{"formula": "NbTi2SiC4", "sg": "P3m1", "case": "Ge substituting for C (next to 3 Si and 1 Ti), 1 in 16", "xc": "SOGGA", "remark": "doubtful: it includes the strain energy of another functional's geometry", "ΔE_sub [eV]": 1.42}
{"formula": "ordered Sr2Si0.75Ge0.25O4", "sg": "P1, #1", "xc": "HSE06", "enthalpy of formation [eV per atom]": -3.02}